| formula | symmetry | system | functional | shortest Cd–Te bond length at peak stress among bonds present in the unstrained crystal [Å] | maximum Cd–Te bond length at peak stress (bonds as defined in the unstrained crystal) [Å] |
|---|---|---|---|---|---|
| CdTe | #216 | in shear on (110) along [001], other stresses relaxed | r2SCAN | 2.84 | 2.92 |